Compound & Symmetry & System & Theory & Remark & Vertical photoionisation energy for hole release from charge state +1 [eV] \\
\hline
monoclinic HfO$_2$ & P2$_1$/c & Al$_{Hf}$ defect, total magnetization (μB): 2 for q = +1, 1 for q = 0 & HISS & the same atoms are lower as another defect; the host also self-traps holes; such values missed their lab check & 2.36 \\